Simulation summary

According to RPBE on rescaled r2SCAN geometries, cleavage along a (001) plane doped with Nb at Mo sites in tetragonal molybdenum disilicide (I4/mmm) (C11b structure with 2.44 Nb atoms per nm² (equivalently 1 per 4 2D primitive cells), neutral cell, separation between planes 1.33 Å apart, both cleavage faces terminated by Si) (remark: not checked against measurements) has a change in work of separation per Nb solute atom vs. the undoped crystal, without surface relaxation of -0.10 eV, an ideal cleavage strength (rigid separation, estimated at the opening where the r2SCAN stress peaks) of 31.6 GPa and a relative shift of the maximum traction from the pure-crystal value, estimated at the opening of maximum traction in r2SCAN of -1.9 %.